With a collision-limit estimate on ωB97M(2)//PBE0-D3(BJ), we obtain for the gas-phase reaction HfMe(OMe)3 → Hf(OMe)3 + Me (remark: not checked against measurements) a log10 of an upper bound on the high-pressure rate constant in s⁻¹ (200 °C) of -16.9, a log10 of an upper bound on the high-pressure rate constant in s⁻¹ (300 °C) of -10.7 and a log10 of an upper bound on the high-pressure rate constant in s⁻¹ (400 °C) of -6.3.

With a collision-limit estimate on ωB97M-V//PBE0-D3(BJ), we obtain for the gas-phase reaction LaCp2(vinyl) → LaCp2 + vinyl (remark: not checked against measurements) a log10 of an upper bound on the high-pressure rate constant in s⁻¹ (200 °C) of -18.0, a log10 of an upper bound on the high-pressure rate constant in s⁻¹ (300 °C) of -11.4 and a log10 of an upper bound on the high-pressure rate constant in s⁻¹ (400 °C) of -6.8.

With a collision-limit estimate on r2SCAN-D4//PBE0-D3(BJ), we obtain for the gas-phase reaction Al(SiCl3)Cl2 → AlCl2 + SiCl3 (remark: not checked against measurements) a log10 of an upper bound on the high-pressure rate constant in s⁻¹ (200 °C) of -10.2, a log10 of an upper bound on the high-pressure rate constant in s⁻¹ (300 °C) of -5.1 and a log10 of an upper bound on the high-pressure rate constant in s⁻¹ (400 °C) of -1.5.

With a collision-limit estimate on PBE0-D3(BJ), we obtain for the gas-phase reaction [GaH2Me]2 → 2 GaH2Me (remark: not checked against measurements) a log10 of an upper bound on the high-pressure rate constant in s⁻¹ (200 °C) of 6.7, a log10 of an upper bound on the high-pressure rate constant in s⁻¹ (300 °C) of 8.7 and a log10 of an upper bound on the high-pressure rate constant in s⁻¹ (400 °C) of 10.1.